PET-OMat-S (machine-learned potential) run on ordered In0.5Ga0.25Al0.25N [Pm, #6], neutral nitrogen monovacancy (next to 1 Ga and 3 In), vs. pure elements, 32 atoms/cell finished: defect formation enthalpy ΔH_f = 1.1 eV
DFT-PBEsol run on rock salt ScN [Fm-3m, #225], (001) slab, thickness t = 13.5 Å (remark: doubtful: it includes the strain energy of another functional's geometry) finished: specific surface energy = 1.4 J/m^2
DFT-PBEsol run on TiNbC2 [P4/mmm, #123], (110) slab, thickness t = 6.6 Å finished: mean nearest-neighbour distance = 2.132 Å, distance between the top and bottom atomic planes of the slab = 4.492 Å, shortest interatomic distance d_min = 2.072 Å
DFT (LDA) run on gamma-CuBr finished: calculated energy band gap = 0.4 eV; vs measured: band gap 2.94 eV (cubic, 293 K)
PBE+D3(BJ) run on Tl2Te5 [I4/m, #87] finished: single-crystal elastic constant C44 = 10.86 GPa, Poisson's ratio (Hill) = 0.229, polycrystalline longitudinal sound velocity = 2.360 km/s, shear sound speed (polycrystalline) = 1.399 km/s, elastic-constant Debye temperature T_D = 141.4 K
DFT-PBE run on hexagonal CdTe, (10-10) slab, thickness t = 8.1 Å finished: specific surface energy = 0.2 J/m^2
DFT-PBE run on SrCaIr3O8 [R3m, #160] (remark: doubtful: the average over energy may be far from the value at the Fermi level itself, and can even change the other way) finished: DOS within ~0.4 eV of E_F = 0.469 states/eV per atom
DFT-r2SCAN run on AuCuSn8 [C222, #21], (010) slab, thickness t = 5.8 Å finished: work function = 3.8 eV
DFT (LDA) run on phenacite-type Ge3N4, (0001) slab, thickness t = 7.7 Å finished: ionization potential (IP) = 6.2 eV
DFT-PBE run on Cs2PbSnI3Cl3 [Pmmm, #47] finished: effective mass of electrons = 0.20 m_0
rVV10 run on ScSnGeSbSe5 [P3m1, #156] finished: enthalpy of formation = -0.7 eV atom⁻¹
HSE06+D3(BJ) run on LiF, (001) slab, thickness t = 9.8 Å finished: ionization potential (IP) = 9.3 eV; vs measured: LiF (Fm-3m): ionisation energy 12 eV (photoemission threshold, Eg + Ea)
r2SCAN+rVV10 run on AlAs, (110) slab, thickness t = 4.1 Å finished: ionization potential (IP) = 5.9 eV; vs measured: AlAs (F-43m): ionisation energy 6 eV
WC run on ordered Sc0.8In0.2N [R-3m, #166], neutral nitrogen monovacancy (site 1 of 3), vs. pure elements, 30 atoms/cell (remark: doubtful: it includes the strain energy of another functional's geometry) finished: defect formation enthalpy ΔH_f = 2.3 eV
rSCAN run on ordered Si0.125Ge0.875 [Amm2, #38], neutral germanium monovacancy (site 4 of 5), supercell of 32 atoms finished: calculated occupied-unoccupied gap = 0.000 eV
DFT-PBEsol run on Si3Ge2Sn [P3m1, #156] finished: bulk modulus B_0 = 72 GPa
DFT-r2SCAN run on ordered GaAs0.5Sb0.5 [R3m, #160], tellurium incorporated on the antimony sublattice (site 2 of 2), 1/8 substitution (remark: doubtful) finished: DOS within ~0.4 eV of E_F = 0.106 states/eV per atom
DFT-r2SCAN run on SnPtTe4 [Imma, #74], (110) slab, thickness t = 11.4 Å finished: ionization potential (IP) = 5.0 eV
DFT-PBE run on In, (111)-oriented slab, roughly 10 Å in thickness, outermost In sites occupied by Sr finished: work function = 2.4 eV
PBE+D3(BJ) run on GeSSe [P3m1] (remark: without LO-TO splitting) finished: highest optical phonon frequency at Γ = 355 1/cm
DFT-PBE run on perovskite BaZrS3, (001) slab, thickness t = 3.5 Å finished: E_vac − E_CBM = 4.1 eV
DFT-PBEsol run on MnAu4 [I4/m], (110) surface, 4.6 Å film finished: DOS within ~0.2 eV of E_F = 0.329 states/eV per atom, spin polarisation in the vicinity of the Fermi level = -11.48 %, highest spin magnetic moment among all atomic sites = 3.938 Bohr magnetons
DFT-r2SCAN run on YCI, neutral yttrium antisite on the iodine site in a sheet, supercell of 24 atoms finished: DOS within ~0.4 eV of E_F = 0.361 states/eV per atom
MACE-MPA-0 (machine-learned potential) run on MoN [P63/mmc, #194], tin incorporated on the molybdenum sublattice (site 2 of 2), 1/16 substitution finished: substitution energy E_sub = 3.6 eV